Calculated properties

Crystal, Symmetry, Method, Remark, Compression modulus [GPa]
Hf4Zr2C3O2, C2, PBEsol, -, 206
BiSbSSe₂, Pm, rVV10, -, 38
ZrTiAs₂Te₂, Imm2, PBEsol, -, 94
CdHg₅S₂Se₂Te₂, C2, PET-OMat-S (machine-learned potential), -, 41
CoNi₄Al₅, C2/m, MEAM (force field), doubtful: it relaxed to a cell whose proportions differ from the given one's by over 8%, 157
Zr4CoNi3Ge4, I-42m, SevenNet-0 (machine-learned potential), -, 147
Li₂Ta₅NbO₁₆, Pc, PBEsol, -, 113
MgHgTe2, I-42d, PET-OMAD-S (machine-learned potential), -, 37
Mn₅PtC₂, Immm, r2SCAN, doubtful: the cell is unstable against strain in DFT, 110
NiSn₆Bi, C2/m, PBEsol, -, 51
CdZn₂Te₃, Imm2, PBEsol, -, 47
MgAg₂I₄, I4̄2m, r2SCAN, -, 14
L12 Fe₃Ni, -, PBEsol, -, 161
Ta₂MoWS₈, Pmm2, rVV10, -, 56
HfZrTi₂As₂, Cmcm, PBEsol, -, 152
La4N2SSe2, C2/m, PET-OMat-S (machine-learned potential), -, 52
Y₂RhNiAl, Imm2, PET-OMat-S (machine-learned potential), -, 96
Li₂TiTeO₆, R3, MACE-MPA-0 (machine-learned potential), -, 73
KNaPdSe₂, Cmc2₁, PBEsol, -, 32
AgGa2AsTe2, I-4m2, PET-OMAD-S+D3(BJ) (machine-learned potential), -, 57
Pb₄Sn₄Se₂TeS₅, Pm, PET-OMat-S (machine-learned potential), -, 25
V4N, Pm-3m, PET-OMAD-S (machine-learned potential), -, 230
Ag₂CdSiSe₂Te₂, Fmm2, SevenNet-0 (machine-learned potential), -, 42
Pt₆Cu₃NiAl₆, I4mm, PET-OMat-S (machine-learned potential), -, 143